First-principles data

Crystal & Space group & Case & Theory & Remark & Result \\
\hline
Pt$_{6}$AuCu$_{5}$ & Immm & (001) slab, 11.6-Å-thick slab & GAM & doubtful & electronic DOS in a window of about ±0.2 eV centered on the Fermi energy 0.874 states/eV per atom \\
Rh$_{2}$Cu$_{5}$ & C2/c & - & DFT (LDA) & doubtful: it includes the strain energy of another functional's geometry & formation enthalpy 0.1 eV/atom \\